Simulation summary

monoclinic HfZr5C6 [C2/m, #12] (+2.25% (100) biaxial strain) was studied in DFT-LDA, where its N(E) within ~0.4 eV of EF equals 0.167 states/eV per atom.
orthorhombic CuAgCdSiSe2Te2 [Ama2, #40] was studied in hybrid DFT (HSE06), where its mean atomic volume equals 27.0 Å³ per atom.
Within DFT (r2SCAN), monoclinic Ca2GeS3 [C2/c, #15] is found to have an average of the 6 shortest interatomic distances from the Ca site of 2.841 Å.
Within N12, BaSrTl4Se4 [P2/m] (remark: doubtful: it includes the strain energy of another functional's geometry) is found to have a formation enthalpy of -0.92 eV per atom.
triclinic Sc4CSeS2 [P-1, #2] (-2.4% (001) biaxial strain) was studied in hybrid DFT (HSE06), where its computed band gap equals 0.00 eV.
Within rev-vdW-DF2, tetragonal CH4N2O [P4/nmm, #129] is found to have a mean atomic volume of 8.9 Å³ per atom.
Within TM, tetragonal Ti3Fe4Ga [P4/mmm, #123] (+4.5% (001) biaxial strain) is found to have a R(589 nm) of 57.83 %, an index of refraction at 589 nm of 4.721, a k at 589 nm of 3.471, an index of refraction at 193 nm of 1.200 and a k at 193 nm of 2.215.
tetragonal Sb2B3N5 [I-4m2, #119] (lattice fixed to that of Al2B3N5) was studied in DFT (r2SCAN), where its mean NN distance equals 1.670 Å and its average of the 4 shortest interatomic distances from the Sb site equals 2.019 Å.
Fe2Co3Ga [C2/m] was studied in DFT (PBEsol), where its formation enthalpy equals -0.09 eV per atom.
tetragonal GaAl4N2As3 [I-4m2, #119] (external pressure of 3 GPa) was studied in DFT (r2SCAN), where its relative volume variation equals -2.695 %.
tetragonal Rh3Pd5 [I-4m2, #119] was studied in PET-OMAD-S (machine-learned potential) (remark: without LO-TO splitting), where its top zone-centre optical mode equals 234 cm-1.
monoclinic Ag2In5 [C2/m, #12] was studied in DFT (PBEsol), where its a-axis lattice constant equals 5.542 Å, its lattice constant b equals 3.310 Å, its c lattice constant equals 17.26 Å, its ρ equals 8.354 g/cm3, its mean NN distance equals 2.999 Å and its ∠(a, c) of the conventional cell equals 97.35 deg.
Within r2SCAN+rVV10, tetragonal CuSnOS [P4/nmm, #129] (lattice fixed to that of CuGeOS) is found to have a N(E) within ~0.2 eV of EF of 0.377 states/eV per atom.
MnRh5Au2 [I4/mmm] was studied in DFT (PBEsol) (remark: not the ground state), where its N(E) within ~0.2 eV of EF equals 1.019 states/eV per atom, its spin polarisation in the vicinity of the Fermi level equals 28.63 %, its shear modulus (VRH average) equals 102.5 GPa, its Young's modulus (Voigt–Reuss–Hill average) equals 268.2 GPa, its elastic modulus C11 equals 343.7 GPa and its elastic modulus C12 equals 187.8 GPa.
trigonal MgAl2SnO6 [P-3m1, #164] was studied in rigid-ion Morse (force field) (remark: doubtful: it relaxed to a cell whose proportions differ from the given one's by over 8%), where its min. optical phonon freq. at Γ (imag. as negative) equals 103.3 cm-1.
TlSe-type InGaSe2 [I4/mcm] (+2.4% uniaxial strain along [110], other dimensions held) was studied in PET-OMAD-S (machine-learned potential), where its total energy per atom referenced to zero strain equals 1.760 meV per atom and its applied uniaxial stress (σ > 0 for tension) equals 0.912 GPa.
rhombohedral TaS2 [R-3m, #166] (external pressure of 2 GPa) was studied in DFT-LDA, where its R(589 nm) equals 33.66 %, its index of refraction at 589 nm equals 1.580, its k at 589 nm equals 1.694, its index of refraction at 193 nm equals 2.474 and its k at 193 nm equals 2.265.
cubic LaHg2Cd [Fm-3m, #225] (lattice fixed to that of LaHg2Tl) was studied in PET-MAD-S 1.6 (machine-learned potential), where its bulk modulus B equals 46 GPa.
orthorhombic Ni6Al5Sn [Cmmm, #65] was studied in MACE-MPA-0 (machine-learned potential), where its min. optical phonon freq. at Γ (imag. as negative) equals 75.10 cm-1.
Within hybrid DFT (HSE06), hexagonal Ru6BSi2 [P-62m, #189] is found to have a computed band gap of 0.00 eV.
Within DFT (r2SCAN), orthorhombic Fe3Pt4Al [Pmmm, #47] is found to have a net spin moment of 1.33 μ_B/atom.
orthorhombic Ca2PtO4 [Cmmm, #65] (external pressure of 6 GPa) was studied in DFT (PBEsol), where its effective mass of electrons equals 1.11 m_e.
Within DFT (r2SCAN), tetragonal U2Ir2In [P4/mbm, #127] (remark: doubtful) is found to have a mean atomic volume of 21.2 Å³ per atom.
Within AK13, monoclinic Ag2Al2SeS3 [C2, #5] is found to have a hole effective mass (harmonic mean over directions) of 1.310 m_e.
rhombohedral PdAuSn6 [R-3, #148] was studied in DFT (PBEsol) (remark: without LO-TO splitting), where its top zone-centre optical mode equals 187 cm-1.
Within DFT (r2SCAN), cubic Mn3Se4 [Fd-3m, #227] (remark: not the ground state) is found to have a formation enthalpy of -0.81 eV per atom.
Within DFT (PBEsol), monoclinic InAl3N3As [Cm, #8] (lattice fixed to that of InAl3N3P) is found to have a computed band gap of 0.00 eV.
trigonal La3TiAl2O9 [P-3m1, #164] (-3% (11-20) biaxial strain) was studied in DFT (r2SCAN), where its N(E) within ~0.4 eV of EF equals 0.156 states/eV per atom, its spin polarisation in the vicinity of the Fermi level equals 69.81 %, its maximum site-projected spin moment equals 0.664 μ_B, its total energy per atom referenced to zero strain equals 21.02 meV per atom and its average in-plane stress (σxx + σyy)/2 (tensile > 0) equals -12.50 GPa.
tetragonal Cu9Cd2Ge [P4/mmm, #123] was studied in MACE-MPA-0 (machine-learned potential), where its formation enthalpy equals 0.05 eV per atom.
triclinic C4H5NO4Se [P-1, #2] (+1.6% axial strain in the [010] direction) was studied in MACE-MPA-0+D3(BJ) (machine-learned potential) (remark: doubtful: a label or description may not fit the structure that was computed), where its total energy per atom referenced to zero strain equals 0.216 meV per atom and its applied uniaxial stress (σ > 0 for tension) equals 0.313 GPa.
Within r2SCAN-L, Pd3Ni4 [Imm2] (spins ferromagnetic) is found to have a net spin moment of 0.55 μ_B/atom.
monoclinic Mg2Cr2O7 [C2/m, #12] (120° spiral magnetic order) was studied in DFT (PBEsol), where its net spin moment equals 0.00 μ_B/atom.